DFT results

We ran r2SCAN meta-GGA on the (100) surface of SrZn2Sn2 (P21/m) (18.7 Å film) and found that its DOS near EF (about ±0.2 eV) is 0.246 states/eV per atom.
When AgCuNiSn (R-3m) is calculated with HSE06 hybrid DFT, the DOS near EF (about ±0.4 eV) is 0.317 states/eV per atom.
When a vanadium substitutional on Mg in cubic Mg₂Ge (1 in 32) is calculated with DFT-LDA (remark: doubtful: the moment doesn't fit the electron count, so bands are partly filled on this k-mesh), the net μ_spin per cell is 2.733 μB and the maximum local spin moment is 2.015 μB.
When the (10-10) surface of TiMo2 (P-3m1) (7.6 Å film) is calculated with HSE06 hybrid DFT, the theoretical Eg is 0.00 eV.